Computed values

crystal  symmetry  system  theory  remark  ionization potential [eV]
monoclinic Hf2TiS6  No. 12  nanosheet, 2L  DFT-LDA  -  6.27
monoclinic NaInSeTe  No. 12  (100) face, 12.0 Å thick layer  GGA-PBEsol  -  5.72
trigonal Hg3SSeTe  No. 156  (11-20) face, 8.9 Å thick layer  HSE  -  5.78
trigonal GaAlPSb  No. 156  (11-20) face, 4.1 Å thick layer  PBEsol+D3(BJ)  -  5.49
rhombohedral InGaSSe  No. 160  nanosheet, 3L  PBE+D3(BJ)  doubtful  6.15
BaTe3  P-421m  (100) surface, 4.0 Å film  GGA-PBEsol  -  4.35
MoTeSe  -  nanosheet  r²SCAN  -  5.22
rhombohedral K4PtPd  No. 166  (11-20) face, 10.7 Å thick layer  GGA-PBEsol  -  2.98
monoclinic ZnGeCl6  No. 5  nanosheet, number of layers: 1  rev-vdW-DF2  -  7.84
half-Heusler LuNiSb  -  (110) face, 4.4 Å thick layer  GGA-PBEsol  -  3.56
NaH  Fm-3m  (001) surface, 21.6 Å film  GGA-PBE  -  4.21
Hf2N2ClBr  R3m  sheet, 1 layer  DFT-LDA  doubtful  6.57